HSE06+D3 run on In₄S₂Se₃Te (#6) finished: volume = 27.0 Å³/atom
r2SCAN run on Ga₂Fe₃(112̄0) surface (#166), film thickness 4.0 Å finished: density of states within about 0.2 eV of the Fermi level = 0.623 states/eV per atom, spin polarisation near the Fermi level = -24.91 %, largest spin moment on one atom = 2.892 μB
HSE06 run on Ti₃ZrSe₈, neutral selenium vacancy defect (v(Se)) (next to 2 Ti and 1 Zr) in a sheet, 36-site supercell (remark: doubtful) finished: electron affinity = 4.96 eV
r2SCAN run on Mg2Ni3P (P63/mmc), (10-10) surface, 8.5 Å film finished: surface energy = 1.64 J/m2
LDA run on GaZn₂AgSe₄ (#6), tin replacing gallium (Sn(Ga)), 1 out of 4 (remark: doubtful: it includes the strain energy of another functional's geometry) finished: substitution energy = 1.10 eV
MS-PBEl run on rock-salt PbSe (Fm-3m), Ta substituting for Pb, 1 in 16 (remark: doubtful: the moment doesn't fit the electron count, so bands are partly filled on this k-mesh) finished: net spin moment of the cell = 2.359 μB, largest spin moment on one atom = 1.240 μB
r2SCAN run on Co3Ni3Cu10 (Cmmm) (remark: doubtful) finished: density of states within about 0.4 eV of the Fermi level = 0.676 states/eV per atom
MACE-MPA-0+D3(BJ) (machine-learned potential) run on AlInTe₃ (#36) finished: energy of formation = -0.30 eV/atom
PBEsol run on La5Ge2Sb (Fmmm) finished: density of states within about 0.4 eV of the Fermi level = 1.178 states/eV per atom
HISS run on ZnCaPH(112̄0) surface (#186), film thickness 9.9 Å (remark: doubtful: it includes the strain energy of another functional's geometry) finished: surface energy = 0.79 J/m2
HSE06 run on Al₅In₂As₇ (#8) finished: calculated widest gap near the Fermi level = 1.988 eV, calculated gap between filled and empty levels = 1.988 eV
r2SCAN run on K2Li2PbO4 (C2/m), neutral K interstitial, 27-atom cell, from the pure elements finished: defect formation energy = 1.87 eV
r2SCAN-L run on Co₆Fe₅Mn (#71) finished: density of states within about 0.4 eV of the Fermi level = 0.502 states/eV per atom, spin polarisation near the Fermi level = -42.82 %, largest spin moment on one atom = 3.361 μB
r2SCAN run on Sc₃SiSe₂ (#15), neutral scandium vacancy defect (v(Sc)) (site 2 of 2), 36-site supercell finished: density of states within about 0.4 eV of the Fermi level = 0.249 states/eV per atom
vdW-DF2 run on HgCdTe₂, gallium replacing mercury (Ga(Hg)) in a sheet, 1 out of 8 (remark: doubtful) finished: work function = 4.79 eV
PBEsol run on OsCs₂Cl₆ (#225) finished: net moment = 0.22 μB/atom
PBEsol run on BiAgOSe (#129), neutral bismuth vacancy defect (v(Bi)), pure-element reservoirs, 32-atom supercell finished: defect formation energy = 3.09 eV
PBEsol run on SnGe (#166), silicon replacing tin (Si(Sn)) (next to 4 Ge), 1 out of 16 finished: substitution energy = 0.25 eV
r2SCAN+rVV10+SOC run on PtCaH₄(110) surface (#71), film thickness 12.0 Å finished: ionization energy = 5.60 eV
HSE03 run on Tl₃Lu₅ (#193) finished: density of states within about 0.4 eV of the Fermi level = 0.763 states/eV per atom
r2SCAN+D3(BJ)-ATM run on Ga₃In₅Te₂Se₆ (#156), neutral indium antisite on the selenium site (In(Se)) (site 5 of 6), pure-element reservoirs, 48-atom supercell (remark: doubtful: it includes the strain energy of another functional's geometry) finished: defect formation energy = 2.47 eV
HISS+SOC run on GaIn₃Se₄ (#8), two-dimensional structure, 1 monolayer (remark: doubtful) finished: electron affinity = 3.97 eV
r2SCAN run on Mg3FeO4 (Pm-3m) finished: calculated band gap = 0.00 eV
r2SCAN+rVV10 run on TiHfAsP (#186), selenium replacing phosphorus (Se(P)), 1 out of 8 (remark: doubtful: it includes the strain energy of another functional's geometry) finished: substitution energy = 0.64 eV